Task: estimate the rev-vdW-DF2 result for AgCs<sub>2</sub>F<sub>4</sub> (No. 64).
Answer: local spin moment on Ag 0.43 μB